{"compound": "BNaO4Ti", "space_group": "I-4", "method": "SCAN", "remark": "doubtful", "orientationally averaged effective hole mass (harmonic average) [m_0]": 3.652}